DFT results

r2SCAN+rVV10 run on K2AgBi (Cmcm) (remark: without LO-TO splitting) finished: highest-frequency Γ mode without LO–TO splitting = 171 cm-1
r2SCAN+rVV10 run on CaTaO2N (calcium tantalum oxynitride) (Cc) finished: volume = 12 Å³ per atom
r2SCAN run on Pd9HgTlPb (I4mm) finished: hyperbolic bandwidth = 0.00 eV, C*_ab = 3, L* = 81, a* (+ red, − green) = 3, CIELAB b* = 2, minimum ħω_p over polarizations = 3.39 eV
r2SCAN run on MgPt2Ga (Fm-3m) finished: magnetic moment per atom = 0.0 μ_B/atom
r2SCAN run on Na3AuO (Pm-3m) finished: volume = 19 Å³ per atom
PBEsol run on Mg5Hg3Sb (P63/mcm) finished: E_form = -0.2 eV/atom
r2SCAN+rVV10 run on Na2VO2N (Pna21) finished: E_form = -1.9 eV/atom
r2SCAN run on Sr2Mg3In (P63/mmc) finished: hyperbolic bandwidth = 0.00 eV, C*_ab = 2, L* = 84, a* (+ red, − green) = 1, CIELAB b* = -2, minimum ħω_p over polarizations = 2.72 eV
r2SCAN+rVV10 run on TeO2 (tellurium(IV) oxide) (Pbcn) finished: density ρ = 5.27 g cm⁻³, E_compound − E_competing phases = 38 meV atom⁻¹, E_coh per atom = 3.82 eV/atom; vs expt.: TeO2 (P41212): cohesive energy 241.8 kcal/mol; TeO2 (paratellurite, P41212): density 5.9 g/cm³ (single crystal, 293 K)
r2SCAN+rVV10 run on LiLaTe2 (R-3m) finished: density ρ = 5.29 g cm⁻³, E_compound − E_competing phases = 30 meV atom⁻¹, E_coh per atom = 4.29 eV/atom
r2SCAN run on B2 argentous fluoride finished: density ρ = 7.99 g cm⁻³, E_coh per atom = 3.02 eV/atom, electronic DOS g(E_F) = 0.02 per eV per atom; vs expt.: AgF (Fm-3m): cohesive energy 136 kcal/mol, or 2.95 eV per atom (six-coordinate structure); AgF (rock salt (B1), Fm-3m): density 7.076 g/cm³
PBEsol run on Nb4N3 (P-3m1) finished: E_form = -1.1 eV/atom
PBE run on Ti2IrGa (Fm-3m) finished: magnetic moment per atom = 0.0 μ_B/atom
HSE06 run on HgZnPO4 (P-1) finished: calculated bandgap energy = 4.5 eV
r2SCAN run on Ca2MgCd2 (I4/mmm) finished: calculated bandgap energy = 0.0 eV
r2SCAN+rVV10 run on Y2Mg2Ru (I4/mmm) finished: density ρ = 4.60 g cm⁻³, E_compound − E_competing phases = -8 meV atom⁻¹, E_coh per atom = 4.04 eV/atom, electronic DOS g(E_F) = 0.48 per eV per atom
at 0 K, r2SCAN run on NaBaAlH6 (F-43m) finished: largest linear electro-optic coefficient at constant strain = 4.55 pm/V, highest ratio of constant-strain n³r to relative permittivity along the field = 2.33 pm/V, clamped n³r along the optimal direction = 31.5 pm/V
r2SCAN+rVV10 run on Rh2Ge3Te3 (R-3) finished: density ρ = 7.45 g cm⁻³, E_compound − E_competing phases = -8 meV atom⁻¹, E_coh per atom = 4.34 eV/atom
an independent-particle absorption spectrum (r2SCAN+rVV10, shifted to HSE06's gap) run on Li3AuS2 (Ibam), gap: HSE06, wavelength: 589, thickness: 500 finished: calculated energy of the absorption threshold above the fundamental gap = 0.59 eV, spread of the absorption onset energy E_onset between polarisations = 0.49 eV, absorption coefficient at 589 nm = 0.00 per μm, theoretical maximum solar cell efficiency for a film 500 nm thick = 2.6 %, real refractive index (589 nm) = 2.45, 589 nm birefringence = 0.058
r2SCAN, of the electrons alone, at long wavelengths run on K4Si3B3O12Cl (P-43n) finished: refractive index anisotropy (Δn) = 0.000, refraction index = 1.556
r2SCAN+rVV10 run on Li10AuN3 (Pmmm) finished: magnetic moment per atom = 0.0 μ_B/atom
HSE06 run on Hg2Te3O8 (C2/c) finished: static k value = 22
r2SCAN+rVV10 run on LaCo2B2 (I4/mmm) finished: magnetic moment per atom = 0.0 μ_B/atom
r2SCAN+D4 run on BiCl (bismuth(I) chloride) (C2/m) finished: density ρ = 6.38 g cm⁻³
r2SCAN run on TaTeSe (C2/m) finished: degree of current spin polarization (negative when minority-spin dominated) = 0.0 %, smallest principal plasma frequency = 1.47 eV, ħω_p (largest principal component) = 3.71 eV, ρλ = 28.2 10⁻¹⁶ Ω m², resistivity times electron mean free path along the axis where the product is smallest = 14.3 10⁻¹⁶ Ω m², resistivity scaling figure of merit ρ_0 × λ (worst axis) = 66.9 10⁻¹⁶ Ω m²
r2SCAN run on Ni4Ga3Si (R3) finished: magnetic moment per atom = 0.0 μ_B/atom
r2SCAN+rVV10 run on EuTe2 (europium ditelluride) (P4/nmm) finished: volume = 31 Å³ per atom
r2SCAN+rVV10 run on NaSnVO4 (Cmcm) finished: magnetic moment per atom = 0.0 μ_B/atom
a calculation of effective masses (r2SCAN on HSE06's structure, without spin-orbit coupling) run on Mg2AsN3 (Cmc21) finished: hole effective mass in the lightest direction = 0.86 m₀, largest principal effective mass of holes = 3.09 m₀, energy separation between the highest and second-highest valence bands at the VBM k-point = 0.00 eV, smallest r2SCAN-calculated vertical energy difference between the electron band and the next band near the CB edge = 1.69 eV, minimum VB1–VB2 splitting over states near the VBM = 0.00 eV
r2SCAN run on BaSrH3 (P-6m2) finished: magnetic moment per atom = 0.2 μ_B/atom
PBEsol run on Sc2PtAu (P4/mmm) finished: E_form = -1.0 eV/atom
HSE06 run on RuPo2 (Pnnm) finished: calculated bandgap energy = 0.2 eV